| compound | symmetry | case | functional | remark | result |
|---|---|---|---|---|---|
| TaTi<sub>2</sub>SiC<sub>4</sub> | P3m1, no. 156 | -0.8% uniaxial strain along [0001] | HSE06 | - | electronic density of states near the Fermi level (within about 0.2 eV) 0.198 states/eV per atom; E<sub>strained</sub> − E<sub>unstrained</sub> 0.567 meV/atom; applied uniaxial stress (σ > 0 for tension) -1.809 GPa |
| ordered Sn<sub>0.125</sub>Ge<sub>0.25</sub>Si<sub>0.625</sub> | Pmm2, no. 25 | -3.6% biaxial strain in the (100) plane, other dimensions held | PBEsol | - | E<sub>strained</sub> − E<sub>unstrained</sub> 37.01 meV/atom; mean in-plane normal stress in the tension-positive convention -7.657 GPa |
| ZrRuPtZn | Pmmm | - | HSE06 | without LO-TO splitting | highest phonon wavenumber at q = 0 (without LO–TO splitting) 220 cm^-1 |
| Sr<sub>2</sub>SeH<sub>2</sub> | P-3m1, no. 164 | - | PBEsol | - | elastic stiffness coefficient c<sub>13</sub> 26.48 GPa; elastic stiffness coefficient c<sub>33</sub> 77.89 GPa; elastic stiffness coefficient c<sub>44</sub> 29.89 GPa; polycrystalline Poisson's ratio ν (Hill average) 0.234; longitudinal wave speed c<sub>L</sub> in a polycrystal 4.387 km/s; shear sound speed (polycrystalline) 2.586 km/s |